Computed values

r²SCAN+rVV10 predicts that an unsupported 8-cation-layer (101) slab cleaved from ferroelectric o-HfO2 (Pca21) (polar axis ∥ c, 3 O removed and 3 NH put in instead at each surface of a 36 Å² cell) (remark: not checked against measurements; includes the effect of the field from its faces' net charge; it may have no barrier to the lower form; only metastable) has a slab excess energy over the bulk crystal and isolated NH3 and H2O at 0 K, divided by the combined area of both faces of 3.592 J/m^2, an excess energy over the bulk monoclinic (P21/c) polymorph and free NH3 and H2O molecules at 0 K of 1064.8 meV per cation, an energy of reaction of the bare film with NH3 to release H2O, per O replaced by NH (exothermic if negative) of 0.926 eV and an energy relative to the most stable structure found for this film of 18 meV per cation.